Computed values

| Compound | Space group | Theory | Result | expt. |
|---|---|---|---|---|
| monoclinic Zn(OCN)2 | C2/m | r²SCAN+rVV10 | crystal density 2.91 g/cm^3; crystal binding energy relative to isolated atoms 5.24 eV/atom | - |
| Na2Fe3O8 | C2/m | r2SCAN | crystal density 3.93 g/cm^3; energy relative to competing phases 16 meV atom⁻¹; crystal binding energy relative to isolated atoms 4.45 eV/atom | - |
| orthorhombic ZrPdZn2 intermetallic | Cmcm | r2SCAN | crystal density 8.30 g/cm^3; energy relative to competing phases 45 meV atom⁻¹; crystal binding energy relative to isolated atoms 3.65 eV/atom; electronic density of states at the Fermi level N(EF) 0.74 per eV per atom | - |
| monoclinic barium tantalum oxide (BaTa2O6) | C2/m | PBE | crystal density 6.83 g/cm^3; energy relative to competing phases 47 meV atom⁻¹; crystal binding energy relative to isolated atoms 7.07 eV/atom | BaTa2O6 (hexagonal, P6/mmm): density 7.65 g/cm³ (experimental density) |
| Li3Hg | I4/mmm | r2SCAN | crystal density 5.31 g/cm^3; energy relative to competing phases 5 meV atom⁻¹; crystal binding energy relative to isolated atoms 1.58 eV/atom; electronic density of states at the Fermi level N(EF) 0.26 per eV per atom | - |
| tetragonal ZnPt(CN)4 | P4_2/mcm | r2SCAN | crystal density 3.14 g/cm^3; energy relative to competing phases 225 meV atom⁻¹; crystal binding energy relative to isolated atoms 5.58 eV/atom | - |
| orthorhombic Mn2CoGa intermetallic | Ama2 | r2SCAN | crystal density 7.50 g/cm^3; energy relative to competing phases 27 meV atom⁻¹; crystal binding energy relative to isolated atoms 3.69 eV/atom; electronic density of states at the Fermi level N(EF) 0.41 per eV per atom | - |
| tetragonal barium bismuth oxide (BaBi2O4) | I4/mmm | r²SCAN+rVV10 | crystal density 8.00 g/cm^3; energy relative to competing phases 129 meV atom⁻¹; crystal binding energy relative to isolated atoms 4.42 eV/atom | - |
| monoclinic silver nickel oxide (Ag2NiO2) | C2/m | PBE | crystal density 8.16 g/cm^3; energy relative to competing phases 47 meV atom⁻¹; crystal binding energy relative to isolated atoms 3.63 eV/atom; electronic density of states at the Fermi level N(EF) 0.40 per eV per atom | - |
| orthorhombic rubidium titanium oxide (Rb2TiO3) | Cmce | r2SCAN | crystal density 3.71 g/cm^3; energy relative to competing phases 6 meV atom⁻¹; crystal binding energy relative to isolated atoms 5.07 eV/atom | - |
| monoclinic Cu2O(SeO3) | C2/m | r2SCAN | crystal density 4.39 g/cm^3; energy relative to competing phases 65 meV atom⁻¹; crystal binding energy relative to isolated atoms 3.82 eV/atom | - |
| orthorhombic sodium gold sulfide (NaAuS) | Fddd | PBE | crystal density 5.92 g/cm^3; energy relative to competing phases 5 meV atom⁻¹; crystal binding energy relative to isolated atoms 3.08 eV/atom | - |
| Ag2MgO3 | I-4m2 | r2SCAN | crystal density 5.83 g/cm^3; energy relative to competing phases 73 meV atom⁻¹; crystal binding energy relative to isolated atoms 3.68 eV/atom; electronic density of states at the Fermi level N(EF) 0.26 per eV per atom | - |
| rhombohedral LaNi3 intermetallic | R-3m | PBEsol | crystal density 8.94 g/cm^3; electronic density of states at the Fermi level N(EF) 0.95 per eV per atom | - |
| CaYCrO4 | Cmc21 | r²SCAN+U | crystal density 4.84 g/cm^3; energy relative to competing phases 57 meV atom⁻¹ | - |
| tetragonal praseodymium cobalt oxide (Pr4Co3O10) | I4/mmm | r²SCAN+U | crystal density 7.33 g/cm^3; energy relative to competing phases 34 meV atom⁻¹; electronic density of states at the Fermi level N(EF) 0.06 per eV per atom | - |
| orthorhombic sodium manganese oxide (Na3MnO4) | Pmn2_1 | PBE | crystal density 2.57 g/cm^3; energy relative to competing phases -98 meV atom⁻¹; crystal binding energy relative to isolated atoms 4.16 eV/atom | - |
| monoclinic strontium calcium bromide (SrCa2Br6) | C2/m | PBE | crystal density 3.05 g/cm^3; energy relative to competing phases 7 meV atom⁻¹; crystal binding energy relative to isolated atoms 3.61 eV/atom | - |
| hexagonal lithium beryllium zinc germanide (Li4BeZnGe2) | P-6m2 | r2SCAN | crystal density 3.36 g/cm^3; energy relative to competing phases 17 meV atom⁻¹; crystal binding energy relative to isolated atoms 2.74 eV/atom; electronic density of states at the Fermi level N(EF) 0.06 per eV per atom | - |
| rhombohedral copper gold oxide (CuAuO2) | R-3m | r2SCAN | crystal density 10.31 g/cm^3; electronic density of states at the Fermi level N(EF) 0.312 per eV per atom | - |
| monoclinic Na2CuP4O12 | C2/c | r2SCAN | crystal density 2.91 g/cm^3; energy relative to competing phases -4 meV atom⁻¹; crystal binding energy relative to isolated atoms 5.03 eV/atom | - |
| tetragonal Li4Mn3GeP2 | P4mm | r2SCAN | crystal density 3.48 g/cm^3; energy relative to competing phases 7 meV atom⁻¹; crystal binding energy relative to isolated atoms 3.26 eV/atom | - |
| Ba2LuUO6 | P21/c | PBE | crystal density 7.93 g/cm^3; energy relative to competing phases -75 meV atom⁻¹; crystal binding energy relative to isolated atoms 6.55 eV/atom | - |
| T1-phase NaNbO3 | - | PBE | crystal density 4.49 g/cm^3; energy relative to competing phases 24 meV atom⁻¹; crystal binding energy relative to isolated atoms 5.98 eV/atom | NaNbO3 (natroniobite): density 4.4 g/cm³ (natural mineral, specific gravity) |
| trigonal indium aluminum phosphide (In2Al5P7) | P3 | r2SCAN | crystal density 3.15 g/cm^3; energy relative to competing phases 9 meV atom⁻¹; crystal binding energy relative to isolated atoms 3.95 eV/atom | - |
| hexagonal YCuGeH | P-6m2 | r2SCAN | crystal density 6.54 g/cm^3; crystal binding energy relative to isolated atoms 4.16 eV/atom; electronic density of states at the Fermi level N(EF) 0.34 per eV per atom | - |
| tetragonal cesium silver chloride (Cs3AgCl4) | P-4m2 | r²SCAN+rVV10 | crystal density 4.21 g/cm^3; energy relative to competing phases 22 meV atom⁻¹; crystal binding energy relative to isolated atoms 3.25 eV/atom | - |
| monoclinic B2O3 | Cm | r²SCAN+rVV10 | crystal density 2.39 g/cm^3; crystal binding energy relative to isolated atoms 6.76 eV/atom | B2O3 (amorphous): density 1.843 g/cm³; B2O3 (phase not stated): cohesive energy 3145.7 kJ/mol (298 K, enthalpy of atomisation at 298.15 K) |
| inverse spinel MgGa2O4 | Imma | r2SCAN | crystal density 5.35 g/cm^3; crystal binding energy relative to isolated atoms 5.07 eV/atom | MgGa2O4 (spinel, Fd-3m): density 5.298 g/cm³ (X-ray density) |
| K3CuC4 | P63/mmc | r2SCAN | crystal density 1.99 g/cm^3; energy relative to competing phases 238 meV atom⁻¹; crystal binding energy relative to isolated atoms 4.40 eV/atom | - |
| monoclinic In(TeO3)Cl | P2_1/c | r²SCAN+rVV10 | crystal density 5.51 g/cm^3; energy relative to competing phases -24 meV atom⁻¹; crystal binding energy relative to isolated atoms 3.97 eV/atom | - |
| triclinic rubidium indium tin selenide (RbInSn2Se6) | P1 | r2SCAN | crystal density 4.63 g/cm^3; energy relative to competing phases 0 meV atom⁻¹; crystal binding energy relative to isolated atoms 3.20 eV/atom | RbInSn2Se6 (trigonal): density 4.832 g/cm³ (X-ray density) |